First-principles data

Task: estimate the HSE result for interstitial Ti (Ti_i) in 4H-SiC (4H polytype, charge +3, spin 1/2, about Cs symmetry, nucleus: C with 4 Si at 1.77 to 1.90 Å, 3.96 Å from the atom with the most spin).
Answer: principal ¹³C hyperfine value (smallest in size) 4.62 MHz, principal ¹³C hyperfine value (middle in size) 4.75 MHz, principal ¹³C hyperfine value (largest in size) 7.35 MHz and core-polarization part of the isotropic ¹³C hyperfine coupling -0.49 MHz

Q: What does HSE give for As on C's site in C [Fd-3m] (charge 0, spin 1/2, about C3v symmetry, nucleus: C with 4 C at 1.52 to 1.56 Å, 2.55 Å from the atom with the most spin, mean of 3 alike) (remark: the cell is far too small for this state)?
A: The principal ¹³C hyperfine value (smallest in size) is 37.0 MHz, the principal ¹³C hyperfine value (middle in size) is 37.7 MHz, the principal ¹³C hyperfine value (largest in size) is 37.7 MHz and the core-polarization part of the isotropic ¹³C hyperfine coupling is 1.12 MHz.